Simulation summary

AM05 gives cubic BaCuAs (space group P2$_{1}$3, cubic) (remark: doubtful: it includes the strain energy of another functional's geometry) a heat of formation of -0.72 eV atom⁻¹.
MS-B86bl predicts that rhombohedral TiCrC (space group R3m, rhombohedral) (remark: doubtful: it includes the strain energy of another functional's geometry) has a heat of formation of -0.26 eV atom⁻¹.
rev-vdW-DF2 gives Pd2AuSi4 (space group R-3m) (remark: doubtful: it includes the strain energy of another functional's geometry) a heat of formation of -0.14 eV atom⁻¹.
SevenNet-0 (machine-learned potential) gives monoclinic LaCoAl (space group C2/m, monoclinic) a heat of formation of -0.47 eV atom⁻¹.